r2SCAN+D3(BJ) predicts that Bi₂Te₂Se (C2/m) has a Voigt–Reuss–Hill shear modulus of 18.68 GPa, a modulus of elasticity (Hill average) of 46.36 GPa and a Hill-averaged Poisson ratio of 0.241. Stillinger-Weber (force field) gives ZnCd₃SSe₂Te (Amm2) a Voigt–Reuss–Hill shear modulus of 29.29 GPa, a modulus of elasticity (Hill average) of 75.16 GPa, a highest Γ-point phonon frequency of the simulation cell of 390.7 cm^-1, a mixing enthalpy with respect to Amm2 Cd₄SSe₂Te and Amm2 Zn₄SSe₂Te of 42.35 meV/atom, a Hill-averaged Poisson ratio of 0.283 and a longitudinal acoustic velocity (polycrystalline average) of 4.177 km/s. PET-OMAD-S (machine-learned potential) predicts that HgGaSbTe (R3m) has a Voigt–Reuss–Hill shear modulus of 18.43 GPa, a modulus of elasticity (Hill average) of 48.40 GPa, an elastic tensor component C11 of 67.95 GPa, an elastic tensor component C12 of 27.16 GPa, an elastic tensor component C13 of 29.13 GPa and an elastic tensor component C33 of 84.28 GPa. PET-OMat-S (machine-learned potential) predicts that Hf₂CSi (P6₃/mmc) has a Voigt–Reuss–Hill shear modulus of 97.78 GPa, a modulus of elasticity (Hill average) of 244.2 GPa, an elastic tensor component C11 of 260.2 GPa, an elastic tensor component C12 of 98.33 GPa, an elastic tensor component C13 of 108.1 GPa and an elastic tensor component C33 of 315.8 GPa. PET-OMat-S (machine-learned potential) predicts that Sr₂Ni₃ (Immm) has a Voigt–Reuss–Hill shear modulus of 26.00 GPa, a modulus of elasticity (Hill average) of 66.67 GPa, a Hill-averaged Poisson ratio of 0.282, a longitudinal acoustic velocity (polycrystalline average) of 3.883 km/s, a v_t (polycrystal) of 2.139 km/s and a θ_D from the mean sound velocity of 259.2 K. DFT-PBEsol gives CsRbBi₂O₅ (P1) a Voigt–Reuss–Hill shear modulus of 8.89 GPa, a modulus of elasticity (Hill average) of 23.63 GPa, a highest Γ-point phonon frequency of the simulation cell of 534.6 cm^-1, a Hill-averaged Poisson ratio of 0.329, a longitudinal acoustic velocity (polycrystalline average) of 2.448 km/s and a v_t (polycrystal) of 1.235 km/s. PET-OMAD-S (machine-learned potential) gives BaYPt₂ (P4/mmm) a Voigt–Reuss–Hill shear modulus of 26.59 GPa, a modulus of elasticity (Hill average) of 71.40 GPa, an elastic tensor component C11 of 114.8 GPa, an elastic tensor component C12 of 55.05 GPa, an elastic tensor component C13 of 49.33 GPa and an elastic tensor component C33 of 144.2 GPa. SevenNet-0 (machine-learned potential) gives Ni₆MnFe₅ (Cm) a Voigt–Reuss–Hill shear modulus of 50.15 GPa, a modulus of elasticity (Hill average) of 133.1 GPa, a highest Γ-point phonon frequency of the simulation cell of 295.6 cm^-1, a Hill-averaged Poisson ratio of 0.327, a longitudinal acoustic velocity (polycrystalline average) of 4.770 km/s and a v_t (polycrystal) of 2.421 km/s.